Computed values

formula	space group	functional	result	experimental value
CaTiSiO5 (calcium titanium silicate)	C2/c, monoclinic	revTPSS	cell parameter a 6.595 Å; lattice constant b 8.726 Å; c lattice constant 7.066 Å; lattice angle β 113.82 degrees	-
1T-nickel ditelluride	-	r²SCAN+D3	cell parameter a 3.846 Å; c lattice constant 5.251 Å	a = 3.86, c = 5.28 Å (C6)